Calculated properties

At the r2SCAN+rVV10 level, a B atom (bonded to 3 H, and to O of the surface) of intact adsorbed BH3 on (101) surface of α-cristobalite SiO2 bearing 2.4 trimethylsiloxy and 2.4 OH groups per square nanometer (at a coverage of 0.61/nm²) (remark: one of several forms of this termination; at best metastable, as a reacted form is lower) shows a B-H bond length (min) of 1.20 Å, a largest bond length d(B–H) of 1.21 Å, an adsorbate–surface B–O bond length of 1.68 Å and a vertical distance above the highest heavy atom of the adsorbate-free surface of -2.1 Å.